First-principles data

Calculations on Na3Y3PtO8 (R-3m) with DFT-r2SCAN yield an electric field gradient V_zz at Na of -0.71 ×10²¹ V/m², a (V_xx − V_yy)/V_zz at the Na site of 0.15, a Na quadrupolar coupling constant C_Q (absolute value) of 1.78 MHz, a maximum sodium nuclear quadrupole resonance (NQR) frequency of 0.892 MHz, an electric field gradient V_zz at Y of 12.4 ×10²¹ V/m² and a (V_xx − V_yy)/V_zz at the Y site of 0.07. Calculations on La3Si2O (C2/c) with DFT-r2SCAN yield a perceptual lightness L* of 73, a redness (a*) of -3, a b* coordinate in CIELAB colour space of 1 and a C* of 3. With DFT-r2SCAN, we obtain for Sc4ZrZn5 (No. 123) a minimum Sc–Zn interatomic distance of 2.86 Å and a minimum Zr–Zn interatomic distance of 2.90 Å. With DFT-HSE06, we obtain for Co3FeS8 (R-3) a calculated band gap of 0.00 eV. Calculations on BaLa2Ge2S8 (No. 9) with r2SCAN+rVV10 yield a stiffness matrix element C46 of -1.9 GPa. With DFT-r2SCAN, we obtain for YCuAl (No. 62) an interband contribution to ε_2 at 3 eV of 8.7 and an interband contribution to ε_2 at 5 eV of 8.6. With r2SCAN+rVV10, we obtain for Ba2CuHfSe5 (No. 36) an avg. Bader vol. (Ba) of 26.0 Å³, an avg. Bader vol. (Cu) of 14.4 Å³, an avg. Bader vol. (Hf) of 13.7 Å³ and an avg. Bader vol. (Se) of 32.5 Å³. Calculations on C11H10CuN4O5 (No. 2) with DFT-HSE06 yield a magnitude of the largest Cu magnetic moment within atomic spheres of 0.73 Bohr magnetons.